DFT (PBEsol) gives IrCuAl$_{2}$ in P4/mmm a lowest optical phonon at the zone centre (negative if imaginary) of 122.7 cm⁻¹. DFT (PBE) predicts that tantalum arsenide in I4$_{1}$md has a lowest optical phonon at the zone centre (negative if imaginary) of 120.2 cm⁻¹.